Compound	Space group	Functional	Remark	Enthalpy of formation [eV/atom]	experimental value
BaAuCuGe2	I-4m2	LAK	-	-0.4	-
Na2AlH5	P4/mmm	RPA@r2SCAN	-	-0.2	-
MgHg3Se2Te2	Cmm2	r2SCAN	-	-0.5	-
Hf2V2CN3	P4/mmm	HSE06	doubtful: it includes the strain energy of another functional's geometry	-1.4	-
CaNiAg	Imma	rev-vdW-DF2	doubtful: it includes the strain energy of another functional's geometry	-0.2	-
Sr2Ru4Ge2AsP	Amm2	GAM	-	-0.4	-
Sr2CrSbO6	C2/m	r2SCAN	-	-2.6	-
CuNi3In4	Im-3m	r2SCAN+rVV10	-	-0.1	-
Fr2NaGaCl5F	I4mm	r2SCAN	-	-2.1	-
HfTeH2	Pmn2_1	PBEsol	-	-0.6	-
In4PAsSb2	P-4m2	PBEsol	-	-0.1	-
Ca2AuP	R3m	PBEsol	-	-0.8	-
Hg2SeTe	Pmmn	PBEsol	-	-0.1	-
MgBeSi2As4	I-4	r2SCAN	-	-0.3	-
Mo6RuAlC4	P-6m2	SCAN+rVV10	doubtful: it includes the strain energy of another functional's geometry	0.0	-
YC6	R-3m	LDA	-	-0.1	-
CsRb3Na2P2	P3m1	r2SCAN	-	-0.4	-
TlNaTeBr4Cl2	C2	AM05	doubtful: it includes the strain energy of another functional's geometry	-0.9	-
WVN	P2/m	PBEsol	-	-0.6	-
CdSnPAs	I2_12_12_1	r2SCAN	-	-0.2	-
WMnCoGa	I4/mmm	r2SCAN	-	0.1	-
Ba2SeH2	P-3m1	r2SCAN	-	-1.3	-
SrMg2Pd	R3m	SevenNet-l3i5 (machine-learned potential)	-	-0.4	-
ZrCuPdAl	F-43m	HSE06	doubtful: it includes the strain energy of another functional's geometry	-0.7	-
Mg4Cu4AsP3	I4mm	rMS-RPBEl	-	-0.4	-
SrMg2P2	P-3m1	PBEsol+D3	-	-1.0	-
MgHfZrPd	P4mm	LDA	-	-0.4	-
Rb5HBr3F	Cm	PBEsol	-	-1.6	-
TiCoGe2Si2	R3m	PBEsol	-	-0.4	-
YFe2S3	P-3m1	TM	not the ground state	-0.9	-
Ca2MgAl3	R-3m	PBEsol	-	-0.3	-
1T-SnSe2	P-3m1	rVV10	-	-0.3	formation enthalpy -125 kJ/mol (298 K)